DFT results

ZnSb2 (I4122) was studied in r2SCAN+rVV10, where its shear modulus of elasticity equals 22 GPa and its elastic modulus (E) equals 56 GPa. Within r2SCAN, thortveitite-type calcium pyroarsenate is found to have a shear modulus of elasticity of 39 GPa and an elastic modulus (E) of 102 GPa. Ba3Al3N5 (P-1) was studied in r2SCAN, where its shear modulus of elasticity equals 47 GPa and its elastic modulus (E) equals 121 GPa. Cu2SiTe3 (Cc) was studied in r2SCAN+rVV10, where its shear modulus of elasticity equals 29 GPa and its elastic modulus (E) equals 75 GPa. Within r2SCAN, Ba3Ru2O7 (I4/mmm) is found to have a shear modulus of elasticity of 68 GPa and an elastic modulus (E) of 175 GPa. Within r2SCAN+D4, AlGeTe3 (P-31m) is found to have a shear modulus of elasticity of 16 GPa and an elastic modulus (E) of 39 GPa. Within r2SCAN+rVV10, La3AsO (Pm-3m) is found to have a shear modulus of elasticity of 31 GPa and an elastic modulus (E) of 84 GPa. Ge2Te3 (P-1) was studied in r2SCAN+rVV10, where its shear modulus of elasticity equals 7 GPa and its elastic modulus (E) equals 17 GPa. Within r2SCAN, BiSbTe2S (R3m) is found to have a shear modulus of elasticity of 14 GPa and an elastic modulus (E) of 34 GPa. Al4SiO8 (P-1) was studied in r2SCAN+rVV10, where its shear modulus of elasticity equals 89 GPa and its elastic modulus (E) equals 229 GPa. Within r2SCAN, BaLaCuSe3 (Pnma) is found to have a shear modulus of elasticity of 24 GPa and an elastic modulus (E) of 61 GPa. Within r2SCAN+rVV10, Th5Sn4 (P63/mcm) is found to have a shear modulus of elasticity of 47 GPa and an elastic modulus (E) of 119 GPa. Within r2SCAN, Zr2SiSb3 (P21/m) is found to have a shear modulus of elasticity of 66 GPa and an elastic modulus (E) of 160 GPa. Within r2SCAN, ZrTa2N (P4/nmm) is found to have a shear modulus of elasticity of 81 GPa and an elastic modulus (E) of 216 GPa. Within r2SCAN+rVV10, CsSbO3 (R-3) is found to have a shear modulus of elasticity of 28 GPa and an elastic modulus (E) of 71 GPa. MgCoGe2O6 (C2/c) was studied in r2SCAN+U, where its shear modulus of elasticity equals 66 GPa and its elastic modulus (E) equals 170 GPa. Within r2SCAN+U, CuAs2O6 (C2/m) is found to have a shear modulus of elasticity of 46 GPa and an elastic modulus (E) of 126 GPa. NaNi4As3 (P4/mmm) was studied in r2SCAN, where its shear modulus of elasticity equals 39 GPa and its elastic modulus (E) equals 103 GPa. Within r2SCAN, barium cerium(IV) phosphate (BaCe(PO4)2) (C2/m) is found to have a shear modulus of elasticity of 22 GPa and an elastic modulus (E) of 55 GPa. BiAuO2 (C2/c) was studied in r2SCAN, where its shear modulus of elasticity equals 11 GPa and its elastic modulus (E) equals 28 GPa. Within LDA, GaSn2Bi (I-42d) is found to have a shear modulus of elasticity of 19 GPa and an elastic modulus (E) of 51 GPa. La5SiTe4 (I4/m) was studied in r2SCAN+rVV10, where its shear modulus of elasticity equals 31 GPa and its elastic modulus (E) equals 79 GPa. SrCdBi2 (I4/mmm) was studied in r2SCAN, where its shear modulus of elasticity equals 22 GPa and its elastic modulus (E) equals 54 GPa. K2Ba2O3 (R-3m) was studied in r2SCAN, where its shear modulus of elasticity equals 22 GPa and its elastic modulus (E) equals 55 GPa. Within r2SCAN, PrCuCd (P-62m) is found to have a shear modulus of elasticity of 22 GPa and an elastic modulus (E) of 60 GPa. HfZr3N2 (P-3m1) was studied in r2SCAN, where its shear modulus of elasticity equals 80 GPa and its elastic modulus (E) equals 206 GPa. Within r2SCAN, ScTcSn4 (I4/mcm) is found to have a shear modulus of elasticity of 62 GPa and an elastic modulus (E) of 153 GPa. Within r2SCAN, CuHgSI (Pna21) is found to have a shear modulus of elasticity of 13 GPa and an elastic modulus (E) of 34 GPa. TaNiGe (Pnma) was studied in r2SCAN, where its shear modulus of elasticity equals 84 GPa and its elastic modulus (E) equals 223 GPa. BaCdSe2 (Pnma) was studied in r2SCAN+rVV10, where its shear modulus of elasticity equals 21 GPa and its elastic modulus (E) equals 53 GPa. Within r2SCAN, WRh3 (P63/mmc) is found to have a shear modulus of elasticity of 148 GPa and an elastic modulus (E) of 383 GPa. RbK2TbV2O8 (P-3m1) was studied in r2SCAN+rVV10, where its shear modulus of elasticity equals 31 GPa and its elastic modulus (E) equals 77 GPa.